Simulation summary

DD-RSH-CAM gives monoclinic YSeF (#12) a theoretical band gap of 3.11 eV. vdW-DF2 gives cubic In4BiSb3 (#215) (+2.4% uniaxial deformation along [001], cell otherwise fixed) a theoretical band gap of 0.00 eV. DD-r2SCANH gives monoclinic HgZn3Se2Te2 (#6) a theoretical band gap of 1.09 eV. hybrid DFT (HSE06) predicts that MgCdZn2O4 (Cmmm) has a theoretical band gap of 2.52 eV. r2SCAN+D3(BJ) predicts that HfZr2S6 (R-3) has a theoretical band gap of 1.22 eV. DD-r2SCANH gives orthorhombic SrO2 (#71) a theoretical band gap of 5.95 eV. HSE12s predicts that hexagonal Mg4IrAuIn2 (#187) has a theoretical band gap of 0.00 eV. hybrid DFT (HSE06) predicts that tetragonal HfMg (#129) (using the HfCd cell parameters) has a theoretical band gap of 0.00 eV.